Computed values

Mg₃Mn₃V₄O₁₆(01-12) in R32 | r²SCAN+U | surface formation energy 1.1 J/m^2
LaYPd₆(201) in P4/mmm | r²SCAN | surface formation energy 1.4 J/m^2
Ti₄TaW₅N₁₀ in Cm | r²SCAN | atomic volume 10 Å³ per atom
Y₂V₂Si₃O₁₂ in I4₁/acd | r²SCAN+U | calculated direct band gap 1.79 eV